DFT results

gas-phase formation of TiH(CH3)Cl2 and AlH2Cl from Ti(CH3)Cl3 and AlH3 via ligand exchange | collision-limit rate theory on r2SCAN-D4//ωB97X-D3(BJ) (remark: not checked against measurements; no saddle was found, and the real rate may be far lower) | log10 of an upper limit on the rate constant (cm³ molecule⁻¹ s⁻¹) at 100 °C in the high-pressure limit -12.8 | log10 of an upper limit on the rate constant (cm³ molecule⁻¹ s⁻¹) at 200 °C in the high-pressure limit -11.7 | log10 of an upper limit on the rate constant (cm³ molecule⁻¹ s⁻¹) at 300 °C in the high-pressure limit -11.0 | log10 of an upper limit on the rate constant (cm³ molecule⁻¹ s⁻¹) at 400 °C in the high-pressure limit -10.5
gas-phase ligand exchange via proton transfer ScCl3 + HN(CH3)2 → Sc(N(CH3)2)Cl2 + HCl | collision-limit rate theory on PW6B95-D3(BJ)//ωB97X-D3(BJ) (remark: the same calculation in ωB97M-V missed its lab check on rates; no saddle was found, and the real rate may be far lower; the pair may be trapped as a complex) | log10 of an upper limit on the rate constant (cm³ molecule⁻¹ s⁻¹) at 100 °C in the high-pressure limit -21.4 | log10 of an upper limit on the rate constant (cm³ molecule⁻¹ s⁻¹) at 200 °C in the high-pressure limit -19.0 | log10 of an upper limit on the rate constant (cm³ molecule⁻¹ s⁻¹) at 300 °C in the high-pressure limit -17.4 | log10 of an upper limit on the rate constant (cm³ molecule⁻¹ s⁻¹) at 400 °C in the high-pressure limit -16.3
gas-phase insertion reaction of SiCl2 with HfCl4 giving Hf(SiCl3)Cl3 | collision-limit rate theory on ωB97M-V//ωB97X-D3(BJ) (remark: this method missed its lab check on rates; no saddle was found, and the real rate may be far lower; may be far slower at low pressure; the bond is only partly broken in the product) | log10 of an upper limit on the rate constant (cm³ molecule⁻¹ s⁻¹) at 100 °C in the high-pressure limit -10.4 | log10 of an upper limit on the rate constant (cm³ molecule⁻¹ s⁻¹) at 200 °C in the high-pressure limit -11.2 | log10 of an upper limit on the rate constant (cm³ molecule⁻¹ s⁻¹) at 300 °C in the high-pressure limit -11.7 | log10 of an upper limit on the rate constant (cm³ molecule⁻¹ s⁻¹) at 400 °C in the high-pressure limit -12.0
gas-phase formation of Sc(CH3)Cl2 and Al(CH3)2Cl from ScCl3 and Al(CH3)3 via ligand exchange | collision-limit rate theory on r2SCAN-D4//ωB97X-D3(BJ) (remark: not checked against measurements; no saddle was found, and the real rate may be far lower; the pair may be trapped as a complex) | log10 of an upper limit on the rate constant (cm³ molecule⁻¹ s⁻¹) at 100 °C in the high-pressure limit -14.6 | log10 of an upper limit on the rate constant (cm³ molecule⁻¹ s⁻¹) at 200 °C in the high-pressure limit -13.2 | log10 of an upper limit on the rate constant (cm³ molecule⁻¹ s⁻¹) at 300 °C in the high-pressure limit -12.2 | log10 of an upper limit on the rate constant (cm³ molecule⁻¹ s⁻¹) at 400 °C in the high-pressure limit -11.6
gas-phase formation of MoO2ClI and Al(CH3)2I from MoO2I2 and Al(CH3)2Cl via ligand exchange | collision-limit rate theory on CCSD(T)//ωB97X-D3(BJ) (remark: not checked against measurements; no saddle was found, and the real rate may be far lower) | log10 of an upper limit on the rate constant (cm³ molecule⁻¹ s⁻¹) at 100 °C in the high-pressure limit -11.9 | log10 of an upper limit on the rate constant (cm³ molecule⁻¹ s⁻¹) at 200 °C in the high-pressure limit -11.3 | log10 of an upper limit on the rate constant (cm³ molecule⁻¹ s⁻¹) at 300 °C in the high-pressure limit -10.9 | log10 of an upper limit on the rate constant (cm³ molecule⁻¹ s⁻¹) at 400 °C in the high-pressure limit -10.6
gas-phase reaction IrCl(CO)3 + N2H4 → Ir(NH2NH)(CO)3 + HCl | collision-limit rate theory on PW6B95-D3(BJ)//ωB97X-D3(BJ) (remark: the same calculation in ωB97M-V missed its lab check on rates; no saddle was found, and the real rate may be far lower) | log10 of an upper limit on the rate constant (cm³ molecule⁻¹ s⁻¹) at 100 °C in the high-pressure limit -21.8 | log10 of an upper limit on the rate constant (cm³ molecule⁻¹ s⁻¹) at 200 °C in the high-pressure limit -19.2 | log10 of an upper limit on the rate constant (cm³ molecule⁻¹ s⁻¹) at 300 °C in the high-pressure limit -17.5 | log10 of an upper limit on the rate constant (cm³ molecule⁻¹ s⁻¹) at 400 °C in the high-pressure limit -16.3
the gas-phase oxidative addition Ir(EtCp) + SiH2Cl2 → Ir(SiH2Cl)(EtCp)Cl | collision theory for hard spheres 5 Å across (remark: not checked against measurements; no saddle was found, and the real rate may be far lower; needs a change of spin, so may be far slower; may be far slower at low pressure) | log10 k (upper bound, k in cm³ molecule⁻¹ s⁻¹, singlet path, high-pressure limit, 100 °C) -9.6 | log10 k (upper bound, k in cm³ molecule⁻¹ s⁻¹, singlet path, high-pressure limit, 200 °C) -9.5 | log10 k (upper bound, k in cm³ molecule⁻¹ s⁻¹, singlet path, high-pressure limit, 300 °C) -9.5 | log10 k (upper bound, k in cm³ molecule⁻¹ s⁻¹, singlet path, high-pressure limit, 400 °C) -9.5
gas-phase formation of AlH(CH3)Cl and Al(CH3)Cl2 from AlH(CH3)2 and AlCl3 via ligand exchange | collision theory for hard spheres 5 Å across (remark: not checked against measurements; no saddle was found, and the real rate may be far lower) | log10 of an upper limit on the rate constant (cm³ molecule⁻¹ s⁻¹) at 100 °C in the high-pressure limit -9.5 | log10 of an upper limit on the rate constant (cm³ molecule⁻¹ s⁻¹) at 200 °C in the high-pressure limit -9.4 | log10 of an upper limit on the rate constant (cm³ molecule⁻¹ s⁻¹) at 300 °C in the high-pressure limit -9.4 | log10 of an upper limit on the rate constant (cm³ molecule⁻¹ s⁻¹) at 400 °C in the high-pressure limit -9.3
gas-phase protolysis Ni(tmeda)Cl2 + CH3OH → Ni(tmeda)(CH3O)Cl + HCl, tmeda: tetramethylethylenediamine | collision-limit rate theory on ωB97M-V//ωB97X-D3(BJ) (remark: this method missed its lab check on rates; no saddle was found, and the real rate may be far lower) | log10 of an upper limit on the rate constant (cm³ molecule⁻¹ s⁻¹) at 100 °C in the high-pressure limit -24.3 | log10 of an upper limit on the rate constant (cm³ molecule⁻¹ s⁻¹) at 200 °C in the high-pressure limit -21.3 | log10 of an upper limit on the rate constant (cm³ molecule⁻¹ s⁻¹) at 300 °C in the high-pressure limit -19.3 | log10 of an upper limit on the rate constant (cm³ molecule⁻¹ s⁻¹) at 400 °C in the high-pressure limit -17.9
the gas-phase ligand exchange Al(CH3)2Cl + Zn(C2H5)2 → Al(C2H5)(CH3)2 + Zn(C2H5)Cl | collision-limit rate theory on ωB97M-V//ωB97X-D3(BJ) (remark: not checked against measurements; no saddle was found, and the real rate may be far lower) | log10 of an upper limit on the rate constant (cm³ molecule⁻¹ s⁻¹) at 100 °C in the high-pressure limit -11.1 | log10 of an upper limit on the rate constant (cm³ molecule⁻¹ s⁻¹) at 200 °C in the high-pressure limit -10.7 | log10 of an upper limit on the rate constant (cm³ molecule⁻¹ s⁻¹) at 300 °C in the high-pressure limit -10.5 | log10 of an upper limit on the rate constant (cm³ molecule⁻¹ s⁻¹) at 400 °C in the high-pressure limit -10.3
gas-phase reaction Si(CH3)3(OCH3) + Si(O)(OSiH3)3 → Si(CH3)3(OCH2) + Si(OH)(OSiH3)3, second reactant: a molecular model of a non-bridging oxygen, which is an Si-O radical; surface modeled: silica | collision theory for hard spheres 5 Å across (remark: not checked against measurements; no saddle was found, and the real rate may be far lower) | log10 of an upper limit on the rate constant (cm³ molecule⁻¹ s⁻¹) at 100 °C in the high-pressure limit -9.6 | log10 of an upper limit on the rate constant (cm³ molecule⁻¹ s⁻¹) at 200 °C in the high-pressure limit -9.5 | log10 of an upper limit on the rate constant (cm³ molecule⁻¹ s⁻¹) at 300 °C in the high-pressure limit -9.5 | log10 of an upper limit on the rate constant (cm³ molecule⁻¹ s⁻¹) at 400 °C in the high-pressure limit -9.4
gas-phase formation of HfHF3 and Al(CH3)2F from HfF4 and AlH(CH3)2 via ligand exchange | collision-limit rate theory on ωB97M-V//ωB97X-D3(BJ) (remark: not checked against measurements; no saddle was found, and the real rate may be far lower; one step's saddle wasn't found in DFT; the pair may be trapped as a complex) | log10 of an upper limit on the rate constant (cm³ molecule⁻¹ s⁻¹) at 100 °C in the high-pressure limit -11.1 | log10 of an upper limit on the rate constant (cm³ molecule⁻¹ s⁻¹) at 200 °C in the high-pressure limit -10.6 | log10 of an upper limit on the rate constant (cm³ molecule⁻¹ s⁻¹) at 300 °C in the high-pressure limit -10.3 | log10 of an upper limit on the rate constant (cm³ molecule⁻¹ s⁻¹) at 400 °C in the high-pressure limit -10.0
gas-phase formation of TiHCl3 and Al(CH3)2Cl from TiCl4 and AlH(CH3)2 via ligand exchange | collision-limit rate theory on CCSD(T)//ωB97X-D3(BJ) (remark: not checked against measurements; no saddle was found, and the real rate may be far lower) | log10 of an upper limit on the rate constant (cm³ molecule⁻¹ s⁻¹) at 100 °C in the high-pressure limit -9.5 | log10 of an upper limit on the rate constant (cm³ molecule⁻¹ s⁻¹) at 200 °C in the high-pressure limit -9.5 | log10 of an upper limit on the rate constant (cm³ molecule⁻¹ s⁻¹) at 300 °C in the high-pressure limit -9.4 | log10 of an upper limit on the rate constant (cm³ molecule⁻¹ s⁻¹) at 400 °C in the high-pressure limit -9.4
the gas-phase ligand exchange InCl3 + AlH(CH3)2 → InHCl2 + Al(CH3)2Cl | collision theory for hard spheres 5 Å across (remark: not checked against measurements; no saddle was found, and the real rate may be far lower) | log10 of an upper limit on the rate constant (cm³ molecule⁻¹ s⁻¹) at 100 °C in the high-pressure limit -9.5 | log10 of an upper limit on the rate constant (cm³ molecule⁻¹ s⁻¹) at 200 °C in the high-pressure limit -9.4 | log10 of an upper limit on the rate constant (cm³ molecule⁻¹ s⁻¹) at 300 °C in the high-pressure limit -9.4 | log10 of an upper limit on the rate constant (cm³ molecule⁻¹ s⁻¹) at 400 °C in the high-pressure limit -9.4
homogeneous gas reaction in which Co(CO)3 oxidatively adds SiH2Cl2 to afford CoH(SiHCl2)(CO)3 | collision-limit rate theory on r2SCAN-D4//ωB97X-D3(BJ) (remark: the same calculation in ωB97M-V missed its lab check on rates; no saddle was found, and the real rate may be far lower; may be far slower at low pressure; a second search found a slower path, over a saddle; the bond is only partly broken in the product) | log10 of an upper limit on the rate constant (cm³ molecule⁻¹ s⁻¹) at 100 °C in the high-pressure limit -9.5 | log10 of an upper limit on the rate constant (cm³ molecule⁻¹ s⁻¹) at 200 °C in the high-pressure limit -9.5 | log10 of an upper limit on the rate constant (cm³ molecule⁻¹ s⁻¹) at 300 °C in the high-pressure limit -9.5 | log10 of an upper limit on the rate constant (cm³ molecule⁻¹ s⁻¹) at 400 °C in the high-pressure limit -9.5
gas-phase ligand exchange Ni(CH2CHCH2)Cp + Al(CH3)3 → Ni(CH3)Cp + Al(CH2CHCH2)(CH3)2 | collision-limit rate theory on r2SCAN-D4//ωB97X-D3(BJ) (remark: not checked against measurements; no saddle was found, and the real rate may be far lower; needs a change of spin, so may be far slower) | log10 of the upper limit to the high-pressure rate constant (cm³ molecule⁻¹ s⁻¹) for the triplet pathway at 100 °C -26.4 | log10 of the upper limit to the high-pressure rate constant (cm³ molecule⁻¹ s⁻¹) for the triplet pathway at 200 °C -22.3 | log10 of the upper limit to the high-pressure rate constant (cm³ molecule⁻¹ s⁻¹) for the triplet pathway at 300 °C -19.6 | log10 of the upper limit to the high-pressure rate constant (cm³ molecule⁻¹ s⁻¹) for the triplet pathway at 400 °C -17.7
gas-phase formation of AlH(CH3)Cl and AlH2(CH3) from Al(CH3)2Cl and AlH3 via ligand exchange | collision-limit rate theory on PBE0-D3(BJ)//ωB97X-D3(BJ) (remark: not checked against measurements; no saddle was found, and the real rate may be far lower; the pair may be trapped as a complex) | log10 of an upper limit on the rate constant (cm³ molecule⁻¹ s⁻¹) at 100 °C in the high-pressure limit -9.4 | log10 of an upper limit on the rate constant (cm³ molecule⁻¹ s⁻¹) at 200 °C in the high-pressure limit -9.4 | log10 of an upper limit on the rate constant (cm³ molecule⁻¹ s⁻¹) at 300 °C in the high-pressure limit -9.3 | log10 of an upper limit on the rate constant (cm³ molecule⁻¹ s⁻¹) at 400 °C in the high-pressure limit -9.3
gas-phase reaction CoCp(CO) + SiH(OSiH3)3 → CoH(Si(OSiH3)3)Cp(CO), second reactant: a molecular model of a hydride; surface modeled: silica | collision-limit rate theory on ωB97M-V//ωB97X-D3(BJ) (remark: not checked against measurements; no saddle was found, and the real rate may be far lower; needs a change of spin, so may be far slower; the bond is only partly broken in the product) | log10 k (upper bound, k in cm³ molecule⁻¹ s⁻¹, singlet path, high-pressure limit, 100 °C) -9.6 | log10 k (upper bound, k in cm³ molecule⁻¹ s⁻¹, singlet path, high-pressure limit, 200 °C) -9.6 | log10 k (upper bound, k in cm³ molecule⁻¹ s⁻¹, singlet path, high-pressure limit, 300 °C) -10.0 | log10 k (upper bound, k in cm³ molecule⁻¹ s⁻¹, singlet path, high-pressure limit, 400 °C) -10.8
gas-phase ligand exchange Ti(N(CH3)2)4 + AlH3 → TiH(N(CH3)2)3 + AlH2(N(CH3)2) | collision-limit rate theory on r2SCAN-D4//ωB97X-D3(BJ) (remark: not checked against measurements; no saddle was found, and the real rate may be far lower; the pair may be trapped as a complex) | log10 of an upper limit on the rate constant (cm³ molecule⁻¹ s⁻¹) at 100 °C in the high-pressure limit -9.4 | log10 of an upper limit on the rate constant (cm³ molecule⁻¹ s⁻¹) at 200 °C in the high-pressure limit -9.4 | log10 of an upper limit on the rate constant (cm³ molecule⁻¹ s⁻¹) at 300 °C in the high-pressure limit -9.3 | log10 of an upper limit on the rate constant (cm³ molecule⁻¹ s⁻¹) at 400 °C in the high-pressure limit -9.3
the gas-phase ligand exchange ZrF4 + Al(CH3)3 → Zr(CH3)F3 + Al(CH3)2F | collision-limit rate theory on PBE0-D3(BJ)//ωB97X-D3(BJ) (remark: not checked against measurements; no saddle was found, and the real rate may be far lower; the pair may be trapped as a complex) | log10 of an upper limit on the rate constant (cm³ molecule⁻¹ s⁻¹) at 100 °C in the high-pressure limit -10.7 | log10 of an upper limit on the rate constant (cm³ molecule⁻¹ s⁻¹) at 200 °C in the high-pressure limit -10.2 | log10 of an upper limit on the rate constant (cm³ molecule⁻¹ s⁻¹) at 300 °C in the high-pressure limit -9.9 | log10 of an upper limit on the rate constant (cm³ molecule⁻¹ s⁻¹) at 400 °C in the high-pressure limit -9.7
gas-phase protolysis Cu(acac)2 + CH3OH → Cu(CH3O)(acac) + Hacac, Hacac: acetylacetone (enol), acac: acetylacetonate | collision-limit rate theory on PW6B95-D3(BJ)//ωB97X-D3(BJ) (remark: the same calculation in ωB97M-V missed its lab check on rates; no saddle was found, and the real rate may be far lower) | log10 of an upper limit on the rate constant (cm³ molecule⁻¹ s⁻¹) at 100 °C in the high-pressure limit -21.6 | log10 of an upper limit on the rate constant (cm³ molecule⁻¹ s⁻¹) at 200 °C in the high-pressure limit -18.5 | log10 of an upper limit on the rate constant (cm³ molecule⁻¹ s⁻¹) at 300 °C in the high-pressure limit -16.5 | log10 of an upper limit on the rate constant (cm³ molecule⁻¹ s⁻¹) at 400 °C in the high-pressure limit -15.1
gas-phase ligand exchange Al(CH3CH(CH3)O)(CH3)2 + AlH3 → AlH(CH3)2 + AlH2(CH3CH(CH3)O) | collision-limit rate theory on PW6B95-D3(BJ)//ωB97X-D3(BJ) (remark: not checked against measurements; no saddle was found, and the real rate may be far lower; the pair may be trapped as a complex) | log10 of an upper limit on the rate constant (cm³ molecule⁻¹ s⁻¹) at 100 °C in the high-pressure limit -9.5 | log10 of an upper limit on the rate constant (cm³ molecule⁻¹ s⁻¹) at 200 °C in the high-pressure limit -9.4 | log10 of an upper limit on the rate constant (cm³ molecule⁻¹ s⁻¹) at 300 °C in the high-pressure limit -9.3 | log10 of an upper limit on the rate constant (cm³ molecule⁻¹ s⁻¹) at 400 °C in the high-pressure limit -9.3
gas-phase ligand exchange CuCl + SiH3N(CH3)2 → Cu(N(CH3)2) + SiH3Cl | collision-limit rate theory on PW6B95-D3(BJ)//ωB97X-D3(BJ) (remark: not checked against measurements; no saddle was found, and the real rate may be far lower; the pair may be trapped as a complex) | log10 of an upper limit on the rate constant (cm³ molecule⁻¹ s⁻¹) at 100 °C in the high-pressure limit -24.1 | log10 of an upper limit on the rate constant (cm³ molecule⁻¹ s⁻¹) at 200 °C in the high-pressure limit -20.9 | log10 of an upper limit on the rate constant (cm³ molecule⁻¹ s⁻¹) at 300 °C in the high-pressure limit -18.8 | log10 of an upper limit on the rate constant (cm³ molecule⁻¹ s⁻¹) at 400 °C in the high-pressure limit -17.4
the gas-phase ligand exchange Ga(CH3)3 + AlH(CH3)2 → GaH(CH3)2 + Al(CH3)3 | collision-limit rate theory on ωB97M-V//ωB97X-D3(BJ) (remark: not checked against measurements; no saddle was found, and the real rate may be far lower) | log10 of an upper limit on the rate constant (cm³ molecule⁻¹ s⁻¹) at 100 °C in the high-pressure limit -9.5 | log10 of an upper limit on the rate constant (cm³ molecule⁻¹ s⁻¹) at 200 °C in the high-pressure limit -9.4 | log10 of an upper limit on the rate constant (cm³ molecule⁻¹ s⁻¹) at 300 °C in the high-pressure limit -9.4 | log10 of an upper limit on the rate constant (cm³ molecule⁻¹ s⁻¹) at 400 °C in the high-pressure limit -9.4